r2SCAN predicts that MoFe4Sb4 (space group I4/m) has a magnetic moment of 0.0 μB per atom. r2SCAN predicts that hexagonal MoY₃Lu₃Sb₂ (space group #189) has a magnetic moment of 0.0 μB per atom. r2SCAN+U gives tetragonal Fe₂La₂BaO₇ (space group #136) a magnetic moment of 0.0 μB per atom. HSEsol gives tetragonal Cd₄MgSe₅ (space group #82) a magnetic moment of 0.0 μB per atom.